Simulation summary

Al2SbAs (space group P-4m2), K on Al's site, an ordered alloy by HSE -> d_min(K–As), q = -2 2.92 Å, off-center displacement of K (charge state -2) 0.99 Å